Calculated properties

When the point defect Ir_{Co} in CoHfRuSc [No. 216] (1 in every 8 substituted) is calculated with BLYP (remark: doubtful: it includes the strain energy of another functional's geometry), the substitution energy is -1.70 eV.
We ran PET-OMat-S (machine-learned potential) on MoCo3Si2Ge2 [P1] and found that its volume is 12.9 Å³/atom.
We ran PET-OMat-S (machine-learned potential) on the point defect Y_{Pu} in NaCl-type BiPu (1 in every 16 substituted) and found that its substitution energy is -0.97 eV.
When P2Pt2SrY [No. 164] is calculated with DFT (LDA), the density of states within about 0.4 eV of the Fermi level is 0.359 states/eV per atom.
We ran DFT (r2SCAN) on the (100) surface plane of AlCaMgPt2 [No. 119] (t_film = 10.2 Å) and found that its work function is 3.70 eV.
When the neutral point defect V_{Ti} (site 1 of 3) in O13Rb2Ti6 [No. 12] (42-atom supercell) is calculated with r²SCAN+D3(BJ), the net spin moment of the cell is 2 μB and the largest spin moment on one atom is 0.666 μB.
We ran r²SCAN+D3(BJ) on a free-standing 2D crystal of AgGaP2S6 [No. 5] (N = 2 layers) and found that its ionization energy is 5.99 eV.
We ran DFT (PBEsol) on Ba2HfOS3 [Immm] and found that its bulk modulus is 76 GPa.